Computed values

GeScGaTe₄ (I-4) by optB88-vdW (remark: doubtful: it includes the strain energy of another functional's geometry) → ΔE_mix vs. I-4 GeSc₂Te₄ and I-4 GeGa₂Te₄ 11.49 meV per atom